Task: estimate the HSE06 on r2SCAN geometries result for a Ga atom (bonded to 4 O; 3.55 Å from the defect) (the lower in coupling of 2 such) at interstitial H (charge +1; as a hydroxyl; nearest metals Zn at 2.4 Å, In at 2.7 Å, Zn at 2.9 Å, Ga at 3.0 Å and Zn at 3.0 Å) in amorphous InGaZnO$_4$ cooled from the melt at 3 K/ps (remark: such values missed their lab check; a learned potential made the glass; includes a lasting rearrangement of the glass; the sign means little, as η is near 1).
Answer: ⁷¹Ga NMR quadrupolar coupling parameter C_Q -20.9 MHz